Simulation summary

formula, space group, system, theory, remark, net magnetic moment μ [Bohr magnetons per atom]
RuCoAl, Cmcm, -, r2SCAN+rVV10, -, 0.84
U2NiAgSn2, P-6m2, -, SOGGA11, -, 0.00
U3O8, Cmmm, initial structure: C222, HSE06, -, 0.18
VPtS4, P-3m1, -, LDA, -, 0.17
SnTaVS6, P312, -, HSE12s, -, 0.22
Ca2FeBiO6, C2/m, -, MS-B86bl, not the ground state, 0.30
EuAu, Cmcm, under biaxial strain of +1.6% in the (001) plane, EV93, -, 3.69
Li5RhO4, C2/m, -, TPSS, -, 0.20
PbCuF4, C2/m, -, DD-r2SCANH, -, 0.17
Ba2UCuO6, I4/mmm, -, CAM-B3LYP, -, 0.10
CoNi4Al5, P3m1, -, LDA, -, 0.10
VFeCoGa, F-43m, +1.6% uniaxial strain along [001], MS1, -, 0.25
Fe6In2SnPb3, Imm2, pressurized to 9 GPa, LDA, not the ground state, 0.89
CrPt, P4/mmm, under uniaxial strain of -2% in the [001] direction, mBEEF, -, 0.00
GdLa2O4Cl, P4/mmm, -, PBEsol, -, 0.88
Pd2MnGa, Fm-3m, pressurized to 10 GPa, r2SCAN, -, 1.08